Calculated properties

- Zr substituting for Al at the Σ5 (310)[001] symmetric tilt grain boundary in CsCl-type RhAl, substituting for Al 1.9 Å from the boundary plane, one solute atom per 0.84 nm²: DFT (r2SCAN) (remark: not checked against measurements) E_seg relative to a substitutional site in bulk RhAl (negative if bound) -0.92 eV